DFT results

crystal & space group & method & logarithmic volume derivative of the magnetic moment & bulk modulus of elasticity [GPa] \\
\hline
Mn4As6S3 & R3m, rhombohedral & r2SCAN & 0.84 & 49.6 \\
Y3MgRu & Fmmm & r2SCAN & 4.42 & 50.0 \\